In2Sc2Zr in I4/mmm, tetragonal
functional: r2SCAN+SOC
E_f: -0.18 eV/atom

CuZnHgBS4 in I-4, tetragonal
functional: MACE-MPA-0 (machine-learned potential)
remark: without LO-TO splitting
highest-frequency Γ mode without LO–TO splitting: 549 1/cm

LuScCu2O2Se2 in P4mm
functional: DFT (r2SCAN)
volume per atom: 15.3 Å³ per atom

Al4Sb3As in R-3m, rhombohedral, at a pressure of 3 GPa
functional: r2SCAN+SOC
volume per atom: 21.3 Å³ per atom

Nb3WS8 in R-3m
functional: DFT-LDA
DOS within ~0.4 eV of EF: 0.508 states/eV per atom

Zn5Se4Te in R3m
functional: DFT-LDA
volume per atom: 22.9 Å³ per atom

CsLaTe2 in R-3m, rhombohedral
functional: DFT (PBEsol)
hole effective mass mh* harmonically averaged over directions: 0.463 m_e
VRH shear modulus G: 14.40 GPa
aggregate Young's modulus Y (VRH): 36.60 GPa
elastic modulus C11: 45.87 GPa
elastic modulus C12: 14.02 GPa

SrMg2Si2 in I4/mmm
functional: DFT (r2SCAN)
DOS within ~0.2 eV of EF: 0.239 states/eV per atom
intraband plasma frequency ωp (isotropic average): 2.572 eV
in-plane Drude plasma frequency: 2.504 eV
unscreened plasma frequency along c: 2.704 eV
ab-plane ρ × λ: 42.98 10⁻¹⁶ Ω m²